{"compound": "In2SbGa6Al3P12", "space_group": "C2", "method": "r²SCAN", "enthalpy of formation [eV/atom]": -0.40}
{"compound": "CdGeI6", "space_group": "P312", "system": "two-dimensional structure, layer number N = 1", "method": "PBE+D3", "remark": "doubtful: it includes the strain energy of another functional's geometry", "enthalpy of formation [eV/atom]": -0.47}